Simulation summary

| Compound | Symmetry | System | Functional | Average volume per atom [A^3/atom] |
|---|---|---|---|---|
| CsRbCu4V2S8 | Pm | - | r2SCAN meta-GGA | 23.6 |
| Zn2STe | No. 160 | - | Stillinger-Weber (force field) | 24.1 |
| PtSSe | No. 166 | - | r²SCAN+D3(BJ) | 20.2 |
| CaZn7O8 | No. 156 | +1.5% (10-10) biaxial strain | SevenNet-l3i5 (machine-learned potential) | 13.2 |
| VPd2Cd | No. 65 | - | SevenNet-0 (machine-learned potential) | 15.9 |
| WCrN | P4/nmm | - | HSE06 hybrid DFT | 10.4 |
| VNi5 | No. 12 | uniaxial strain ∥ [001]: +1% | DFT (PBEsol) | 10.7 |
| MgZn2SSe2 | P3m1 | - | PET-OMat-S (machine-learned potential) | 19.1 |